With HSE06 hybrid DFT, we obtain for a tungsten–yttrium defect pair (W_{Hf}–Y_{Hf}) in monoclinic HfO2 (charge -1, spin 1, about C1 symmetry, nucleus: W with 7 O at 1.99 to 2.19 Å, part of the defect and with the most spin) a Voronoi spin population of the atom of 1.505 electrons, a PAW-sphere s spin population of the atom of 0.071 electrons, an atomic p spin population ρ_p (PAW sphere) of 0.006 electrons, an atomic d spin population ρ_d (PAW sphere) of 1.430 electrons and an atomic f spin population ρ_f (PAW sphere) of 0.001 electrons.
Calculations on an F atom (bonded to Ta, and to Al of the surface; one of 3 alike) of intact adsorbed TaF5 on clean α-Al2O3(0001) surface (adsorption density 0.73 nm⁻²) with r2SCAN+rVV10 yield a r(F-Ta) of 2.17 Å, an interatomic distance of the F-Al bond (adsorbate to substrate) of 1.78 Å and a vertical distance above the highest heavy atom of the adsorbate-free surface of 2.0 Å.
Calculations on the product complex (PC) for WH2Cl4 + H2 → WH3Cl3 + HCl (protolysis, gas phase) (singlet state) with ωB97X-V yield a d(W–Cl) for the bond broken by the reaction of 3.90 Å, a bond order (Mayer) of the W–Cl bond broken on going from reactants to products of 0.06, a H···H separation for the bond broken by the reaction of 3.23 Å, a Mayer bond order of the H-H bond cleaved in the reaction of 0.00, a W–H separation for the bond created by the reaction of 1.66 Å and a Mayer bond order of the new W–H bond made by the reaction of 0.90.
Calculations on an O vacancy with 2 La substituting for 2 neighboring Hf near the a-HfO2/a-SiO2 interface (1.2 angstroms inside the HfO2 (amorphous) from interface 1) with TASK (remark: one site in one model; shallow levels aren't counted; a nearby site is lower; a lower state of another sort isn't counted) yield a stable defect charge at E_F − E_V = 0, with E_V that of a-HfO2 of 0.00 e and a stable charge q with the Fermi energy at the amorphous HfO2 conduction-band edge of -2 e.
With HSE06 ΔSCF on r2SCAN+rVV10 geometries, we obtain for a Cl atom (bonded to Mo, and to La of the surface; accepting 2 H bonds from O) of intact adsorbed MoO2Cl2 on hydroxylated (0001) surface of hexagonal La2O3 with 10.0 OH groups per nm² (adsorption density 0.83 nm⁻²) (remark: its lab check passed, but had no case like this; one of several forms of this termination; the surface is metastable, as it has a lower form; partly dissociated, with a bond stretched by over 18%; a bond of the surface opens; a little less sure, as it converged slowly) a Cl 2p3/2 BE (vs. E_vac of the adsorbate-free surface, one-point calibration to experiment) of 201.91 eV.
Calculations on interstitial O in a non-crystalline In-Ga-Zn mixed oxide (In:Ga:Zn = 2:1:2 by moles of metal) (site whose relaxed q = 0 state is a peroxy group, bonds in Å: first O to Ga 1.88 and In 2.24, second O to In 2.19 and 2.24) with r2SCAN meta-GGA (remark: a learned potential made the glass; not checked against measurements, and a related check on crystals missed; the RPA puts such levels lower in energy; one site in one model; includes a lasting rearrangement of the glass) yield a charge-state transition level (0/2-) under the CBM of 0.71 eV.
With DD-r2SCAN, we obtain for Hf on In's site next to interstitial F in InGaZnO4 (space group P2/m) (with its cations ordered, on the In site with 6 O neighbours at a mean 2.19 Å, net spin 1 μB at charge +1 and 0 μB at charge 0, in a metastable form at charge +1) a generalized coordinate change ΔQ, charge states +1/0 of 7.10 amu^½ Å and a max. atomic displacement, +1/0 of 0.60 Å.
With r2SCAN molecular dynamics, we obtain for one impact of a neutral 15 eV Ar atom on initially bare Cu(111), after adding 9.1 Cl per nm² (incident along the normal, aimed at a point 0.1 Å from the highest Cu atom, on a line that passes 1.83 Å from Cl 1.6 Å above the top and 1.97 Å from Cl 1.6 Å above the top, slab at 0 K, depths below the host's highest atom, negative above it) (remark: one trajectory, not a mean) an instantaneous projectile kinetic energy (t = 79.5 fs) of 0.17 eV, an instantaneous projectile kinetic energy (t = 119.7 fs) of 0.30 eV, an instantaneous projectile kinetic energy (t = 159.9 fs) of 0.35 eV, an instantaneous projectile kinetic energy (t = 200.1 fs) of 0.39 eV, an instantaneous projectile kinetic energy (t = 240.3 fs) of 0.46 eV and an instantaneous projectile kinetic energy (t = 280.5 fs) of 0.54 eV.